Task: estimate the r2SCAN result for a (010)-oriented surface of monoclinic FeAlO4 (P2_1/c, #14).
Answer: specific surface energy 1.20 J/m2

Q: What does r2SCAN give for the (110) surface of Si2ON2 (Cmc21)?
A: The E_vac − E_CBM (semilocal DFT) is 1.49 eV and the semilocal ionisation potential IP = E_vac − EV is 7.11 eV.

Q: What does r2SCAN give for hexagonal WGe2 (P6_222, #180)?
A: The G-modulus is 109 GPa and the elastic modulus is 274 GPa.

Task: estimate the r2SCAN result for tetragonal PrMgGe (P4/nmm, #129) (remark: 4f moments left out).
Answer: net spin moment 0.27 μB per atom